DFT results

amorphous phase of InGaZnO₄ (270 K/ps quench), In atom (bonded to 6 O; 3.33 Å from the defect) at an O vacancy holding one H (charge +1; as H on metal; the missing O was bonded to 1 In and 3 Zn; nearest metals Zn at 1.9 Å, Zn at 2.3 Å, In at 2.6 Å, Zn at 2.9 Å and Ga at 3.2 Å) / LAK on r2SCAN geometries (remark: such values missed their lab check, which had only other elements; a learned potential made the glass; includes a lasting rearrangement of the glass) / ¹¹⁵In quadrupole coupling C_Q (eQV_zz/h): 274 MHz